- H2 on P-precovered (6.2 P/nm²) Ru/Si-terminated CsCl-type RuSi(110), supercell area of 0.97 nm²: rev-vdW-DF2 d(H–H) in the adsorbate 0.75 angstrom
- H2 adsorbed on η2-CuAl(001) terminated by Al and Cu (axes b < c < a): rev-vdW-DF2 d(H–H) in the adsorbate 0.75 angstrom